Within PBE0, MgLaCuAsP (No. 8) (remark: doubtful: it includes the strain energy of another functional's geometry) is found to have an enthalpy of mixing ΔH_mix from the P3m1 end members MgLaCuP2 and MgLaCuAs2 of 4.996 meV atom⁻¹.

Within AM05, Mg3La3Cu3As2P4 (No. 8) (remark: doubtful: it includes the strain energy of another functional's geometry) is found to have an enthalpy of mixing ΔH_mix from the P3m1 end members MgLaCuP2 and MgLaCuAs2 of 1.847 meV atom⁻¹.